Compound & Space group & Functional & Remark & Highest phonon wavenumber at q = 0 (without LO–TO splitting) [cm^-1] \\
\hline
InMo$_{3}$Te$_{3}$ & #176 & DFT (r2SCAN) & without LO-TO splitting & 277 \\
GaB$_{3}$N$_{2}$As$_{2}$ & #25 & rVV10 & without LO-TO splitting & 1378 \\